{"formula": "V_O + 2 H near the a-Al2O3/a-In3GaZn2O8 interface", "case": "0.4 Å into the amorphous Al2O3 from interface 1", "xc": "hybrid DFT (HSE06)", "remark": "one site in one model; the passivant doesn't stay bonded at the defect", "total spin magnetisation in charge state +4 [μ_B]": 0.00}
{"formula": "neutral Si atom interacting with a neutral Pt atom in vacuum", "case": "lowest electronic state found, classical scattering by the repulsive part of the potential, by centre-of-mass energy", "xc": "scalar-relativistic LDA", "remark": "not checked against measurements", "elastic momentum-transfer cross section Qm at 100 eV [Å²]": 3.86, "elastic momentum-transfer cross section Qm at 300 eV [Å²]": 2.46, "elastic momentum-transfer cross section Qm at 1000 eV [Å²]": 1.30, "elastic momentum-transfer cross section Qm at 3000 eV [Å²]": 0.662}
{"formula": "Ag2 Si2 Sr1", "sg": "I4/mmm", "case": "averaged over orientations, single crystal with fully diffuse surfaces", "xc": "r2SCAN + a Boltzmann size-effect model", "remark": "not checked against measurements; its bulk resistivity comes from a calculation that missed its lab check", "295 K resistivity of a 5 nm-thick film [uOhm cm]": 24.8, "295 K resistivity of a 10 nm-thick film [uOhm cm]": 17.9, "295 K resistivity of a 20 nm-thick film [uOhm cm]": 14.1, "295 K resistivity of a 50 nm-thick film [uOhm cm]": 11.8}
{"formula": "the gas-phase reaction Al(N(CH3)2)2I → Al(N(CH3)2)(CH3N)I + CH3", "xc": "rev-vdW-DF2//PBE0-D3(BJ)", "remark": "not checked against measurements", "reaction enthalpy at 298 K [kJ mol⁻¹]": 354.2}